* monoclinic SrCu<sub>2</sub>Sn<sub>2</sub> (space group C2/m), +1% [001] uniaxial strain: r²SCAN-L DOS within ~0.2 eV of E<sub>F</sub> 0.392 states/eV per atom
* tetragonal CaTa<sub>2</sub>O<sub>6</sub> (space group P4/mmm), with the lattice vectors of SrTa<sub>2</sub>O<sub>6</sub>: HSE06 theoretical bandgap 3.48 eV; vs experiment: unstrained CaTa2O6 (phase not stated): band gap = 4.0 eV
* tetragonal AuCd<sub>2</sub>AlS<sub>4</sub> (space group I-42m): AM05 electron effective mass 0.13 m_e
* cubic TiNiPtAl (space group F-43m), under an applied pressure of 8 GPa: SCAN atomic volume 13.1 Å^3/atom
* monoclinic La<sub>3</sub>YPSbBi<sub>2</sub> (space group Pm): optB88-vdW (remark: doubtful: it includes the strain energy of another functional's geometry) excess enthalpy over a mechanical mixture of P2/m La<sub>4</sub>PSbBi<sub>2</sub> and P2/m Y<sub>4</sub>PSbBi<sub>2</sub> 4.334 meV/atom
* trigonal Zn<sub>3</sub>Mg<sub>3</sub>Se<sub>5</sub>Te (space group P3m1): r2SCAN electron effective mass 0.16 m_e
* Ta2HfW5 (space group Pmm2): PBEsol compression modulus 253 GPa
* AgCu (space group Pm-3m): PET-OMat-S (machine-learned potential) atomic volume 14.8 Å^3/atom
* Zn2SeTe (space group I-42d): r²SCAN+D4 harmonic mean of the directional hole effective masses 0.298 m_e
* hexagonal TiAs (space group P-6m2), (0001) plane strained biaxially by -2%: LDA+SOC magnetic moment per atom 0.24 μB per atom
* cubic Ni<sub>2</sub>In (space group Fd-3m), with the lattice vectors of Cu<sub>2</sub>In: HSE06 theoretical bandgap 0.00 eV
* orthorhombic Na<sub>3</sub>SbS<sub>2</sub>Se<sub>2</sub> (space group Fmm2): r2SCAN unit-cell edge length a 9.756 Å, b 10.80 Å, length of lattice vector c 7.615 Å, D<sub>calc</sub> 3.417 g/cm3, ⟨d<sub>NN</sub>⟩ 2.590 Å, mean bond length at the Na site for 6-fold coordination 3.107 Å
* cubic Ca<sub>2</sub>AgAs (space group Fm-3m): MS2 theoretical bandgap 0.00 eV
* rhombohedral HgMn<sub>4</sub>S<sub>2</sub>Te<sub>3</sub> (space group R3m): PBEsol (remark: not the ground state) magnetic moment per atom 1.92 μB per atom
* orthorhombic PbHg<sub>4</sub>S<sub>5</sub> (space group Imm2): MACE-MPA-0 (machine-learned potential) polycrystalline shear modulus in the Voigt-Reuss-Hill approximation 5.28 GPa, Hill-averaged Young's modulus 15.18 GPa, Poisson's ratio (Voigt–Reuss–Hill average) 0.438, longitudinal sound speed in the polycrystalline material 2.650 km/s, aggregate shear-wave velocity V<sub>S</sub> 0.883 km/s, Θ<sub>D</sub> (elastic) 97.71 K
* TaAgAl (space group Imma): r2SCAN atomic volume 16.3 Å^3/atom
* hexagonal Ti<sub>2</sub>CSb (space group P6<sub>3</sub>/mmc): PBEsol+DMFT largest screened d-shell local moment in the paramagnetic phase 0.109 μ_B, maximum equal-time d-shell moment 1.583 μ_B, effective mass enhancement 1.119
* monoclinic Ag<sub>2</sub>CdSnS<sub>4</sub> (space group Pm), +3% [100] uniaxial strain: PBEsol atomic volume 24.1 Å^3/atom
* HfPt2Au (space group I4/mmm), +0.5% biaxial strain in the (001) plane: PBEsol atomic volume 16.4 Å^3/atom
* tetragonal In<sub>4</sub>NPAs<sub>2</sub> (space group I-4): HSE06 (remark: doubtful: the gap is so narrow that the bands may be inverted) harmonic mean of the directional hole effective masses 0.070 m_e
* Cs3CuF6 (space group P-1), at 6 GPa: r2SCAN atomic volume 18.1 Å^3/atom
* orthorhombic Cs<sub>3</sub>Au<sub>2</sub>Br (space group Immm): r2SCAN atomic volume 48.5 Å^3/atom
* trigonal CaCu<sub>2</sub>S<sub>2</sub> (space group P-3m1): PET-OMAD-S (machine-learned potential) formation energy from the elements -1.00 eV/atom
* tetragonal CsRbSr<sub>2</sub>Bi<sub>2</sub> (space group P4mm): HSE06 theoretical bandgap 1.16 eV